At the r2SCAN+rVV10 with HSE06 band edges level, tetragonal MnIr (112)/orthorhombic Sb$_2$S$_3$ (101), fit 2 (remark: this method failed a lab check: a barrier's change between two metals on one substrate) shows an electron barrier of 1.30 eV and a hole barrier of 0.481 eV.

According to r2SCAN with HSE06 band edges, TiAl on Ga2AsP(001) (remark: this method failed a lab check: a barrier's change between two contacts on one III–V crystal; this method failed a lab check: a barrier's change between two nitrides or other such compounds on Si or Ge) has an electron barrier of 0.747 eV and a hole barrier of 1.06 eV.

According to r2SCAN+rVV10 with HSE06 band edges, cubic TiN (100)/cubic ZnS (110) (remark: this method failed a lab check: a barrier's change between two metals on one substrate) has an electron barrier of 0.694 eV and a hole barrier of 2.71 eV.

According to r2SCAN+rVV10 with HSE06 band edges, tetragonal TaAs (001)/triclinic HfZrO$_4$ (101) [baddeleyite (-101)] (remark: this method failed a lab check: a barrier's change between two metals on one substrate) has an electron barrier of 0.823 eV and a hole barrier of 4.55 eV.

At the r2SCAN+rVV10 with HSE06 band edges level, fluorite-type NiSi$_2$ (111)/rhombohedral RbTmS$_2$ (0001) (remark: this method failed a lab check: a barrier's change between two metals on one substrate; 4f levels left out) shows an electron barrier of 2.91 eV and a hole barrier of 0.277 eV.

According to r2SCAN+rVV10 with HSE06 band edges, Fm-3m TiN(100) on P63mc CdSe(10-10) (remark: this method failed a lab check: a barrier's change between two metals on one substrate) has an electron barrier of -0.188 eV and a hole barrier of 1.65 eV.

According to r2SCAN+rVV10 with HSE06 band edges, bcc Mo (110)/monoclinic Y$_2$SiO$_5$ (11$\bar{1}$) (remark: this method failed a lab check: a barrier's change between two metals on one substrate) has an electron barrier of 2.04 eV and a hole barrier of 4.52 eV.

At the r2SCAN+rVV10 with HSE06 band edges level, fcc Pt (100)/tetragonal BiOI (001) (remark: this method failed a lab check: a barrier's change between two metals on one substrate) shows an electron barrier of -0.296 eV and a hole barrier of 2.31 eV.

According to r2SCAN with HSE06 band edges, In on GaP(110) (remark: this method failed a lab check: a barrier's change between two contacts on one III–V crystal; this method failed a lab check: a barrier's change between two nitrides or other such compounds on Si or Ge) has an electron barrier of 1.59 eV and a hole barrier of 0.642 eV. In experiments on In on GaP, the Schottky barrier for holes is 1.04 eV ((110) face, laterally homogeneous, image-force corrected, I/V).

According to r2SCAN+rVV10 with HSE06 band edges, hexagonal Tb (0001)/hexagonal ZnO (10$\bar{1}$0) (remark: this method failed a lab check: a barrier's change between two metals on one substrate; 4f levels left out) has an electron barrier of -0.475 eV and a hole barrier of 3.00 eV.

According to r2SCAN+rVV10 with HSE06 band edges, cubic Ca (110)/cubic OsSi (110) (remark: this method failed a lab check: a barrier's change between two metals on one substrate) has an electron barrier of 0.746 eV and a hole barrier of 0.0482 eV.

According to r2SCAN+rVV10 with HSE06 band edges, 1L-phosphorene on a 1T-TaSe$_2$ electrode (remark: this method failed a lab check: a barrier's change between two contacts, against spectra) has an electron barrier of 1.19 eV and a hole barrier of 0.328 eV.

At the r2SCAN+rVV10 with HSE06 band edges level, C49 ZrSi$_2$ (010)/half-Heusler ZrCoBi (110) (remark: this method failed a lab check: a barrier's change between two metals on one substrate) shows an electron barrier of 0.327 eV and a hole barrier of 0.968 eV.

According to r2SCAN+rVV10 with HSE06 band edges, P63/mmc C(0001) on Fm-3m Cs2PbCl6(111) (remark: this method failed a lab check: a barrier's change between two metals on one substrate) has an electron barrier of 0.142 eV and a hole barrier of 2.28 eV.

At the r2SCAN+rVV10 with HSE06 band edges level, fcc Au (111)/tetragonal Ba$_2$HfS$_4$ (001) (remark: this method failed a lab check: a barrier's change between two metals on one substrate) shows an electron barrier of 0.0610 eV and a hole barrier of 1.56 eV.

At the r2SCAN+rVV10 with HSE06 band edges level, 1L-WSi$_2$N$_4$ on a Zn (10$\bar{1}$0) electrode (remark: this method failed a lab check: a barrier's change between two contacts, against spectra) shows an electron barrier of 1.16 eV and a hole barrier of 1.54 eV.

According to r2SCAN+rVV10 with HSE06 band edges, hexagonal AlB$_2$ (10$\bar{1}$1)/monoclinic Al$_2$O$_3$ (100) (remark: this method failed a lab check: a barrier's change between two metals on one substrate) has an electron barrier of 2.13 eV and a hole barrier of 4.51 eV.

According to r2SCAN+rVV10 with HSE06 band edges, Cu(111) on YVO4(110) (zircon structure) has an electron barrier of 0.374 eV.

At the r2SCAN+rVV10 with HSE06 band edges level, Fm-3m Al(100) on P212121 BaGeO3(001) (remark: this method failed a lab check: a barrier's change between two metals on one substrate) shows an electron barrier of 0.626 eV and a hole barrier of 4.88 eV.

According to r2SCAN with HSE06 band edges, the Re/ZnTe (110) metal-semiconductor junction (remark: this method failed a lab check: a barrier's change between two contacts on one III–V crystal; this method failed a lab check: a barrier's change between two nitrides or other such compounds on Si or Ge) has an electron barrier of 1.26 eV and a hole barrier of 0.699 eV.

At the r2SCAN+rVV10 with HSE06 band edges level, bcc Nb (110)/foordite SnNb$_2$O$_6$ (001) (remark: this method failed a lab check: a barrier's change between two metals on one substrate) shows an electron barrier of 0.414 eV and a hole barrier of 2.07 eV.

According to r2SCAN+rVV10 with HSE06 band edges, Sb (0001) deposited on SrO-terminated SrTiO$_3$ (001) has an electron barrier of 2.35 eV.

At the r2SCAN+rVV10 with HSE06 band edges level, monolayer PtSe2 on Ga(010) (remark: this method failed a lab check: a barrier's change between two contacts, against spectra) shows an electron barrier of 0.881 eV and a hole barrier of 0.861 eV.

According to r2SCAN with HSE06 band edges, the RhGe/Ge (100) metal-semiconductor junction has an electron barrier of 0.682 eV and a hole barrier of -0.0297 eV.

According to r2SCAN+rVV10 with HSE06 band edges, monolayer MoS2 on Td-MoTe2 (remark: this method failed a lab check: a barrier's change between two contacts, against spectra) has an electron barrier of 0.618 eV and a hole barrier of 1.46 eV.

At the r2SCAN+rVV10 with HSE06 band edges level, 1T-PtTe$_2$ (0001)/hexagonal MoTe$_2$ (0001) (remark: this method failed a lab check: a barrier's change between two metals on one substrate) shows an electron barrier of 0.449 eV and a hole barrier of 0.759 eV.

At the r2SCAN with HSE06 band edges level, TiAl on In2AsP(110) (remark: this method failed a lab check: a barrier's change between two contacts on one III–V crystal; this method failed a lab check: a barrier's change between two nitrides or other such compounds on Si or Ge) shows an electron barrier of -0.157 eV and a hole barrier of 0.908 eV.

According to r2SCAN+rVV10 with HSE06 band edges, hexagonal Pt$_2$B (0001)/monoclinic ScAl$_3$N$_4$ (010) [wurtzite (11-20)], fit 2 (remark: this method failed a lab check: a barrier's change between two metals on one substrate) has an electron barrier of 2.72 eV and a hole barrier of 2.32 eV.

At the r2SCAN+rVV10 with HSE06 band edges level, cubic TiC (100)/trigonal CaIr$_2$P$_2$ (10$\bar{1}$0) (remark: this method failed a lab check: a barrier's change between two metals on one substrate) shows an electron barrier of 0.525 eV and a hole barrier of 0.146 eV.

At the r2SCAN+rVV10 with HSE06 band edges level, fcc Pb (111)/orthorhombic CaCl$_2$ (010), fit 3 (remark: this method failed a lab check: a barrier's change between two metals on one substrate) shows an electron barrier of 2.43 eV and a hole barrier of 4.61 eV.

According to r2SCAN+rVV10 with HSE06 band edges, Pd (111) deposited on corundum-type Al$_2$O$_3$ (0001) has an electron barrier of 5.84 eV.

According to r2SCAN+rVV10 with HSE06 band edges, rock-salt HoAs (100)/orthorhombic BaTiO$_3$ (100) (remark: this method failed a lab check: a barrier's change between two metals on one substrate; 4f levels left out) has an electron barrier of 0.345 eV and a hole barrier of 3.17 eV.